Computed values

r2SCAN+rVV10, from the Fermi surface predicts that GeBrCl₂ (C2/c, no. 15) has a mean plasma frequency of 2.13 eV.

r2SCAN, from the Fermi surface gives Na₇CN₂ (R3̄m, no. 166) a mean plasma frequency of 4.09 eV.